DFT results

vdW-DF3-opt1 predicts that K6H4ClF in C2/m, monoclinic has an energy relative to the composition-weighted average of K3H2F and K3H2Cl in their P-3m1 forms of 14.18 meV/atom.